| compound | space group | system | functional | remark | result |
|---|---|---|---|---|---|
| CaPt₅ | P6/mmm | - | HSE06 hybrid DFT | not checked against measurements | ballistic conductance per area (across the (0001) plane) 0.743 ×10¹⁵ S/m²; ballistic conductance per area (across the (10-10) plane) 0.524 ×10¹⁵ S/m²; ballistic conductance per area (across the (11-20) plane) 0.536 ×10¹⁵ S/m²; ballistic conductance per area (across the (10-11) plane) 0.724 ×10¹⁵ S/m²; ballistic conductance per area (mean over all planes) 0.657 ×10¹⁵ S/m² |
| MnP-type AsMo | Pnma | r2SCAN structure, axes b < a < c | r2SCAN meta-GGA | - | ballistic conductance per area (across the (111) plane) 0.409 ×10¹⁵ S/m² |